First-principles data

| Crystal | Space group | Method | Theoretical E_g^dir [eV] |
|---|---|---|---|
| As2 Na1 Pb2 Rb1 | P3m1, no. 156 | HISS | 0.788 |